Computed values

* Pt4GaSi [P4/mmm], Ge substituting for Ga, 1 in 4: r2SCAN substitution energy 0.63 eV
* L12 Pd3Ti [No. 221], Nb substitutional on Ti, 1 of 8 replaced: r²SCAN+D3(BJ) substitution energy 1.45 eV
* Fe2TiO5 (ferric titanate) [No. 15], Zr substitutional on Ti, 1 of 4 replaced: PBEsol substitution energy -0.60 eV
* GaInCuAgSe4 [No. 82], Pb substitutional on Cu, 1 of 4 replaced: HSE06 (remark: doubtful: it includes the strain energy of another functional's geometry) substitution energy 1.80 eV
* Au13Cu2 [P-1], In substituting for Au (site 6 of 7), 1 in 26: r²SCAN+SOC (remark: doubtful: it includes the strain energy of another functional's geometry) substitution energy -0.53 eV
* Sc-Au-Sn compound Sc4Au3Sn [No. 166], Ge substitutional on Sn, 1 of 4 replaced: r²SCAN+SOC substitution energy -0.46 eV
* Hf3TiAl8 [R3m], Zr substituting for Ti, 1 in 4: OFR2 (remark: doubtful: it includes the strain energy of another functional's geometry) substitution energy -0.66 eV
* Ba-Zn-Bi compound Ba2ZnBi2 [No. 15], Sn substitutional on Bi, 1 of 12 replaced: PET-MAD-S 1.6 (machine-learned potential) substitution energy 1.03 eV